Within HSE06 on r2SCAN geometries, Zn2SnO4 (P4122) with 6.25% W substitution for Zn (1.5×10²¹ cm⁻³) (charge-neutral periodic doping, site bonded to 6 oxygen atoms, cell fixed to the undoped r2SCAN lattice, dopant site symmetry 2, no spin-orbit interaction) (remark: not checked against measurements) is found to have a VBM shift upon doping, with host-core alignment of -0.093 eV, a valence-band-edge spectral weight after doping of 84 %, a W-projected weight of the valence-band edge of 0.3 %, a CBM energy of the doped crystal relative to the pristine CBM, after alignment at the host cores of -0.151 eV, a remaining spectral weight at the bottom of the conduction band of 81 % and a W share of the CB edge of 9.7 %.

Within r²SCAN, cubic SrTiO3 (Pm-3m) with Y on 6.25% of the Sr sites (1.0×10²¹ cm⁻³) (periodic array of neutral dopants, at the undoped r2SCAN lattice, no spin-orbit coupling) (remark: not checked against measurements; forms that distort the whole host were lower) is found to have a VBM shift upon doping, with host-core alignment of -0.042 eV, a valence-band-edge spectral weight after doping of 99 %, an Y-projected weight of the valence-band edge of 0.1 %, a CBM energy of the doped crystal relative to the pristine CBM, after alignment at the host cores of 0.061 eV, a remaining spectral weight at the bottom of the conduction band of 100 % and an Y share of the CB edge of 0.4 %.

Within HSE06 on r2SCAN geometries, In2O3 (Ia-3) doped on O sites at an atomic ratio I/(I + O) = 4.17% (1.9×10²¹ cm⁻³) (regularly spaced neutral dopants, constrained to the pristine r2SCAN cell, no SO coupling) (remark: not checked against measurements) is found to have a VBM shift upon doping, with host-core alignment of -0.093 eV, a valence-band-edge spectral weight after doping of 83 %, an I-projected weight of the valence-band edge of 7.3 %, a CBM energy of the doped crystal relative to the pristine CBM, after alignment at the host cores of -0.137 eV, a remaining spectral weight at the bottom of the conduction band of 91 % and an I share of the CB edge of 2.9 %.

2H-MoSe2 (P63/mmc) substitutionally doped with tellurium to 3.2×10²⁰ cm⁻³ (1% of the selenium sites) (layered bulk crystal, periodic neutral dopants, pristine r2SCAN+rVV10 cell, no SOC) was studied in r2SCAN on r2SCAN+rVV10 geometries (remark: not checked against measurements), where its VBM shift upon doping, with host-core alignment equals 0.001 eV, its valence-band-edge spectral weight after doping equals 100 %, its Te-projected weight of the valence-band edge equals 0.3 %, its CBM energy of the doped crystal relative to the pristine CBM, after alignment at the host cores equals -0.007 eV, its remaining spectral weight at the bottom of the conduction band equals 99 % and its Te share of the CB edge equals 0.5 %.

P63mc AlN containing 1.3×10²¹ cm⁻³ of Pb_Al substitutional defects (2.78% of Al sites) (regularly spaced neutral dopants, constrained to the pristine r2SCAN cell, no SO coupling) was studied in LAK on r2SCAN geometries (remark: not checked against measurements), where its VBM shift upon doping, with host-core alignment equals 0.006 eV, its valence-band-edge spectral weight after doping equals 82 %, its Pb-projected weight of the valence-band edge equals 1.9 % and its minority-spin VBM minus majority-spin VBM equals 0.067 eV.

Within r²SCAN, InAlP2 (P-4m2) with Zn on 3.12% of the Al sites (3.4×10²⁰ cm⁻³) (ordered alloy, periodic array of neutral dopants, at the undoped r2SCAN lattice, no spin-orbit coupling) (remark: not checked against measurements) is found to have a VBM shift upon doping, with host-core alignment of 0.056 eV, a valence-band-edge spectral weight after doping of 94 %, a Zn-projected weight of the valence-band edge of 1.3 %, a CBM energy of the doped crystal relative to the pristine CBM, after alignment at the host cores of 0.032 eV, a remaining spectral weight at the bottom of the conduction band of 99 % and a Zn share of the CB edge of 0.3 %.

InAlP2 (P-4m2) containing 1.4×10²¹ C atoms/cm³ in place of 12.5% of the In atoms (ordered alloy, periodic neutral dopants, undoped r2SCAN lattice parameters, site sym. m, w/o SOC) was studied in r²SCAN (remark: not checked against measurements; another form is close in energy, and other methods may prefer it), where its VBM shift upon doping, with host-core alignment equals 0.123 eV, its valence-band-edge spectral weight after doping equals 63 %, its C-projected weight of the valence-band edge equals 4.1 %, its minority-spin VBM minus majority-spin VBM equals -0.041 eV, its CBM energy of the doped crystal relative to the pristine CBM, after alignment at the host cores equals 0.077 eV and its remaining spectral weight at the bottom of the conduction band equals 59 %.

β-Ga2O3:As (C2/m) with [As] = 3.2×10²¹ cm⁻³ (8.33% of the Ga sites) (periodic supercell, dopant charge state q = 0, site next to 6 O, undoped r2SCAN cell parameters, site point group m, SOC not included) was studied in TASK on r2SCAN geometries (remark: not checked against measurements), where its VBM shift upon doping, with host-core alignment equals -0.100 eV, its valence-band-edge spectral weight after doping equals 92 % and its As-projected weight of the valence-band edge equals 0.1 %.

Within LAK on r2SCAN geometries, AlP (F-43m) with Zn on 3.12% of the Al sites (7.6×10²⁰ cm⁻³) (periodic array of neutral dopants, at the undoped r2SCAN lattice, no spin-orbit coupling) (remark: not checked against measurements) is found to have a VBM shift upon doping, with host-core alignment of 0.135 eV, a valence-band-edge spectral weight after doping of 88 %, a Zn-projected weight of the valence-band edge of 4.6 %, a CBM energy of the doped crystal relative to the pristine CBM, after alignment at the host cores of 0.068 eV, a remaining spectral weight at the bottom of the conduction band of 99 % and a Zn share of the CB edge of 1.2 %.

beryllium-doped SiGe (F-43m) with a dopant concentration of 7.3×10²⁰ atoms/cm³ (3.12% of the silicon replaced) (ordered alloy supercell, periodic charge-neutral doping, pristine r2SCAN lattice constants, SOC not included) was studied in HSE06 on r2SCAN geometries (remark: not checked against measurements), where its VBM shift upon doping, with host-core alignment equals 0.226 eV, its valence-band-edge spectral weight after doping equals 95 %, its Be-projected weight of the valence-band edge equals 3.0 %, its CBM energy of the doped crystal relative to the pristine CBM, after alignment at the host cores equals 0.090 eV, its remaining spectral weight at the bottom of the conduction band equals 99 % and its Be share of the CB edge equals 0.4 %.

Within r²SCAN, the P-4m2 phase of Si3Ge with tellurium substituted for 0.694% of its silicon atoms (2.5×10²⁰ dopants per cm³) (ordered alloy, neutral dopant supercell, mm2 site bonded to 2 Si and 2 Ge, cell not relaxed after doping (undoped r2SCAN lattice), no spin-orbit) (remark: not checked against measurements; another form is close in energy, and other methods may prefer it; its carriers are neither clearly free nor bound) is found to have a VBM shift upon doping, with host-core alignment of -0.024 eV, a valence-band-edge spectral weight after doping of 98 %, a Te-projected weight of the valence-band edge of 0.6 %, a CBM energy of the doped crystal relative to the pristine CBM, after alignment at the host cores of -0.043 eV, a remaining spectral weight at the bottom of the conduction band of 98 % and a Te share of the CB edge of 1.8 %.

Within r2SCAN on r2SCAN+rVV10 geometries, 2H-MoS2 (P63/mmc) with I on 6.25% of the S sites (2.3×10²¹ cm⁻³) (bulk layered crystal, periodic array of neutral dopants, at the undoped r2SCAN+rVV10 lattice, no spin-orbit coupling) (remark: not checked against measurements; its carriers are neither clearly free nor bound) is found to have a VBM shift upon doping, with host-core alignment of 0.010 eV, a valence-band-edge spectral weight after doping of 93 %, an I-projected weight of the valence-band edge of 0.4 %, a CBM energy of the doped crystal relative to the pristine CBM, after alignment at the host cores of -0.210 eV, a remaining spectral weight at the bottom of the conduction band of 86 % and an I share of the CB edge of 5.1 %.